{"compound": "α-Al2O3", "space_group": "R-3c", "system": "Si on Al's site, charge 0, spin 1/2, about C3 symmetry, nucleus: Al with 6 O at 1.85 to 1.97 Å, 3.14 Å from the atom with the most spin, mean of 3 alike", "method": "HSE06 hybrid DFT", "remark": "this charge is never the stable one", "²⁷Al quadrupolar coupling constant [MHz]": 1.89, "quadrupole asymmetry parameter": 0.85, "net spin within the atom's Voronoi cell [electrons]": 0.002, "s contribution to the site's PAW-sphere spin magnetisation [electrons]": 0.001, "atomic p spin population ρp (PAW sphere) [electrons]": 0.001}
{"compound": "aluminum nitride", "system": "nitrogen self-interstitial, charge -2, spin 1/2, about Cs symmetry, nucleus: Al with 5 N at 1.90 to 1.99 Å, 1.9 Å from the atom with the most spin, mean of 2 alike", "method": "PBEsol on HSE06 geometries", "remark": "this charge is never the stable one", "²⁷Al quadrupolar coupling constant [MHz]": 7.00, "net spin within the atom's Voronoi cell [electrons]": 0.002}